With HSE06-D3//r2SCAN+rVV10, we obtain for InEt3 adsorbed on hydroxylated β-Ga2O3(010), with 5.8 terminal OH and 5.8 bridging OH per nm² (coverage 0.73 per nm², intact) (remark: not checked against measurements) a binding energy to the surface (negative if bound) of -1.31 eV. Calculations on SiMe3(OMe) adsorbed on bare Mo(110) (coverage 0.89 per nm², intact) with vdW-DF2 (remark: the same calculation in r2SCAN+rVV10 missed its lab check) yield a binding energy to the surface (negative if bound) of -0.54 eV. Calculations on adsorbed CH3C(O)CHCO on Cu(111) with RPBE//rev-vdW-DF2 (remark: the same calculation in rev-vdW-DF2 missed its lab check) yield a ΔE_ads (negative for stable adsorption) of 0.23 eV and a formation energy E_f with respect to gaseous CH4, H2O and H2 of 6.97 eV. With r2SCAN+rVV10, we obtain for AuMe3(PMe3) adsorbed on hydroxylated α-Al2O3(0001), with 15.3 bridging OH per nm² (coverage 0.73 per nm², intact) (remark: not checked against measurements) a binding energy to the surface (negative if bound) of -1.10 eV. Calculations on SiMe2(NMe2)2 adsorbed on β-Si3N4(0001) with 6.0 NH2 and 6.0 NH per nm² (coverage 0.67 per nm², intact) with HSE06-D3//r2SCAN+rVV10 (remark: not checked against measurements) yield a binding energy to the surface (negative if bound) of -0.66 eV. Calculations on Ru(EtCp)2 adsorbed on hydroxylated monoclinic HfO2(-111), with 2.3 terminal OH and 2.3 bridging OH per nm² (intact molecule, surface coverage 0.76 nm^-2) with ωB97M-V//r2SCAN+rVV10 (remark: not checked against measurements) yield a binding energy to the surface (negative if bound) of -1.21 eV. Calculations on WOBr adsorbed on W(110) with r2SCAN+rVV10//rev-vdW-DF2 (remark: the same calculation in rev-vdW-DF2 missed its lab check) yield a ΔE_ads (negative for stable adsorption) of -6.86 eV and a formation energy (reference phases: W(s), HBr(g), H2O(g), H2(g)) of -2.86 eV. With HSE06-D3//r2SCAN+rVV10, we obtain for Co(CO)3(NO)/α-cristobalite SiO2(101), surface groups: 2.4 OSiMe3 nm⁻² + 2.4 OH nm⁻² (intact molecule, surface coverage 0.61 nm^-2) (remark: not checked against measurements; one of several forms of this termination) a binding energy to the surface (negative if bound) of -0.52 eV.